DFT results

Task: estimate the r²SCAN+U+rVV10 result for TlMgMnCl5 (C2/c).
Answer: ⟨q_Bader⟩(Tl) 0.78 e, ⟨q_Bader⟩(Mg) 1.75 e, ⟨q_Bader⟩(Mn) 1.42 e and ⟨q_Bader⟩(Cl) -0.79 e